First-principles data

SevenNet-l3i5 (machine-learned potential) gives AgAlCuTe$_3$ (P1, No. 1) a formation energy of -0.2 eV/atom.

revTPSS gives Ge$_2$NbSi$_4$Ti$_2$ (C222, No. 21) a formation energy of -0.7 eV/atom.